First-principles data

At the RPBE at r2SCAN's lattice level, a Mg dopant on an In site next to P on the In site in cubic InP (F-43m) (C1-symmetric defect with net charge -1) (remark: further local modes may be missing) shows a mean P–P distance (defect P to 3 neighbours, 64-site cell, 1 k-point) of 2.261 Å and an average Mg–P bond length (3 bonds of the defect Mg, 64-site supercell, single k-point) of 2.515 Å.